Simulation summary

compound	symmetry	case	functional	result
VMoCr2N4	P-6m2	-0.75% biaxial strain in the (0001) plane	MACE-MPA-0 (machine-learned potential)	energy difference ΔE with respect to the unstrained lattice 1.609 meV/atom; half-trace of the in-plane stress tensor (compression negative) -3.878 GPa
GeSi5	P3m1	+1.2% uniaxial strain along [11-20]	r2SCAN meta-GGA	energy difference ΔE with respect to the unstrained lattice 1.604 meV/atom; tension-positive uniaxial stress 2.099 GPa
Ba2AlNbO6	Fm-3m	+2% biaxial strain in the (111) plane	DFT (PBEsol)	energy difference ΔE with respect to the unstrained lattice 11.04 meV/atom; half-trace of the in-plane stress tensor (compression negative) 7.189 GPa
Au2PdF5	C2/m	+2% uniaxial strain along [100], other dimensions held	rev-vdW-DF2	energy difference ΔE with respect to the unstrained lattice 2.736 meV/atom; tension-positive uniaxial stress 2.826 GPa
SiGe3	P3m1	+3% biaxial strain in the (0001) plane	DFT-LDA	energy difference ΔE with respect to the unstrained lattice 21.74 meV/atom; half-trace of the in-plane stress tensor (compression negative) 5.108 GPa
Cd4HgSe2Te3	R3m	+3.6% uniaxial strain along [11-20]	r2SCAN meta-GGA	energy difference ΔE with respect to the unstrained lattice 4.954 meV/atom; tension-positive uniaxial stress 1.392 GPa
AgCuO2	P21/c	+3.6% shear strain between [100] and [010]	vdW-DF3-opt1	energy difference ΔE with respect to the unstrained lattice 2.067 meV/atom; shear stress 1.571 GPa
CdMgGe	F-43m	+1.5% uniaxial strain along [111]	DFT (PBEsol)	energy difference ΔE with respect to the unstrained lattice 0.667 meV/atom; tension-positive uniaxial stress 0.823 GPa
Na6Si2O7 (sodium pyrosilicate)	P2/c	+2% biaxial strain in the (001) plane, other dimensions held	DFT (PBEsol)	energy difference ΔE with respect to the unstrained lattice 3.634 meV/atom; half-trace of the in-plane stress tensor (compression negative) 2.381 GPa
SrCaPt4Sb4	P4mm	+4.5% biaxial strain in the (001) plane	MACE-MPA-0 (machine-learned potential)	energy difference ΔE with respect to the unstrained lattice 18.50 meV/atom; half-trace of the in-plane stress tensor (compression negative) 2.795 GPa
Hf2CAs	P63/mmc	-2% biaxial strain in the (0001) plane	PET-MAD-S 1.6 (machine-learned potential)	energy difference ΔE with respect to the unstrained lattice 12.29 meV/atom; half-trace of the in-plane stress tensor (compression negative) -6.465 GPa
Al3Ga2P5	Cm	+1.5% uniaxial strain along [100]	rSCAN	energy difference ΔE with respect to the unstrained lattice 2.202 meV/atom; tension-positive uniaxial stress 2.355 GPa